- ordered In0.4Ga0.4Al0.2As (space group #160), R3m-type order, 14% pairs of dissimilar atoms: r2SCAN meta-GGA total energy minus that of the R3m configuration in which 43% of pairs are unlike -0.757 meV atom⁻¹